Calculated properties

| compound | system | method | remark | result |
|---|---|---|---|---|
| a free-standing (100) film of 8 cation layers cut from tetragonal (P42/nmc) Hf0.5Zr0.5O2 | indexed on a 3.6 × 3.6 × 5.2 Å cell, Hf and Zr in alternate planes, at -3% biaxial strain, bare | r2SCAN+rVV10 | not checked against measurements; the film left that phase as it relaxed, and what it became depends on the search; the k-mesh can miss a band edge | ionisation energy on the higher-vacuum-level side 6.38 eV; ionization energy (IE) on the side with the lower vacuum energy 6.19 eV; EA (higher-vacuum-level surface) 2.89 eV; electron affinity relative to the lower of the film's two vacuum levels 2.70 eV; computed VBM–CBM gap (counting any surface states) 3.48 eV |
| freestanding (011)-oriented HfO2 thin film 8 cation layers thick, cut from the ferroelectric orthorhombic Pca2_1 phase | polar axis along c, 3 O replaced by NH on each surface per 37 Å² cell | r2SCAN+rVV10 | the same calculation in HSE06 missed its lab check; sensitive to the arrangement of H; the k-mesh can miss a band edge | ionisation energy from the bulk band edge (polarisation's positive face) 4.91 eV; bulk-referenced ionization potential of the negatively polarized surface 6.23 eV |
| freestanding (011)-oriented ZrO2 thin film 8 cation layers thick, cut from the ferroelectric orthorhombic Pca2_1 phase | P ∥ c, 4 H2O(ads) per face and 1 H⁺ transferred (+ face → − face) per 38 Å² cell | r2SCAN+rVV10 | not checked against measurements; some molecules are loosely bound and turn easily; sensitive to the arrangement of H; the k-mesh can miss a band edge | ionisation energy EI on the P+ side 7.02 eV; IE of the P⁻ face 6.09 eV; χ (P⁺ surface) 2.61 eV; EA (negative polar face) 1.67 eV; computed VBM–CBM gap (counting any surface states) 4.41 eV |